Simulation summary

With transition-state theory on optB88-vdW//r2SCAN+rVV10 (no better than guessing on published processes), we obtain for the initial uptake of bis(ethylcyclopentadienyl)ruthenium with no inhibitor on bare Ru(0001) versus 4H-SiC(0001), with one H on each top Si atom (gas-phase precursor at a pressure of 10 Pa) (remark: r2SCAN+rVV10 missed its lab check on sticking probabilities; first steps on ideal surfaces, not a film's selectivity; this approach missed its lab check on selectivity; uptake on H-terminated SiC is rough; uptake on Ru(0001) may be too high) a log10 of the uptake rate on Ru(0001) over that on H-terminated SiC (150 °C) of 33.5, a log10 of the uptake rate on Ru(0001) over that on H-terminated SiC (250 °C) of 27.9 and a log10 of the uptake rate on Ru(0001) over that on H-terminated SiC (350 °C) of 24.1.